DFT results

Task: estimate the r2SCAN meta-GGA result for the (210) face of Ca3CdTe4 (space group P-43m).
Answer: surface formation energy 0.43 J m⁻²